Simulation summary

At the r²SCAN+rVV10 level, the Ru4 cluster on a (101)-oriented α-cristobalite SiO2 substrate with NH2 at an areal density of 4.9 nm⁻² (remark: the surface is metastable, as it has a lower form; this method missed its lab check; reactions weren't searched for, so a lower one may exist) shows an energy difference E(surface bonds broken) − E(lowest intact form) of -1.47 eV.